compound, method, remark, result
SrS (100) [Fm-3m] deposited on Ag3AsS3 (11-20) [R3c], r2SCAN+rVV10, -, work of separation 0.63 J/m²; shortest distance across 2.35 Å; interface dipole -1.70 eV
Hf (10-11) [P6_3/mmc] deposited on ZnSe (110) [F-43m], r2SCAN+rVV10, this method failed a lab check: work of separation, work of separation 2.14 J/m²
Fm-3m Cu(100) on Fd-3m CoAl2O4(100), r2SCAN+rVV10, this method failed a lab check: work of separation, work of separation 1.61 J/m²
β-gallia-type Al2O3 (100) covered by Pt3Sn (111), r2SCAN+rVV10, this method failed a lab check: a work of adhesion's change between two substrates, work of separation 0.56 J/m²; work of adhesion (at most twice the metal's surface energy) 0.56 J/m²; contact angle 132 degrees
HfO2 (001) [P4_2/nmc] deposited on KH (100) [Fm-3m], r2SCAN+rVV10, -, work of separation 0.81 J/m²; shortest distance across 2.07 Å; interface dipole 3.40 eV
Cr2AlC (10-10) [P6_3/mmc] deposited on Ba2Nb5O9 (001) [P4/mmm], r2SCAN+rVV10, -, work of separation 1.11 J/m²; shortest distance across 1.81 Å; contact potential 1.36 eV
AgInTe2 (001) [I-42d] deposited on SiGe (110) [F-43m], r2SCAN+rVV10, -, work of separation 1.31 J/m²; shortest distance across 2.42 Å; interface dipole 0.45 eV
Nb2AlC (0001) [P6_3/mmc] deposited on RuO2 (101) [P4_2/mnm], r2SCAN+rVV10, -, work of separation 5.23 J/m²; shortest distance across 2.00 Å; contact potential -0.49 eV